Calculations on a (001)-oriented slab of BaMgS2 (film thickness ~9 Å, plane indexed on the ordered lattice) with HISS yield a computed electronic band gap of 3.54 eV.
Calculations on the Mn3Ge (3 1 1) surface (space group Pm-3m) (5.4 Å slab) with HSE yield a computed electronic band gap of 0.00 eV. As measured, bulk Mn3Ge (phase not stated) has a band gap of 0 eV (a metal, no gap).